First-principles data

Task: estimate the r2SCAN meta-GGA result for KPrS2 in R-3m (-1.6% biaxial strain in the (0001) plane).
Answer: spin polarisation of the electronic states near the Fermi level 100 % and largest atomic spin magnetic moment 1.881 μ_B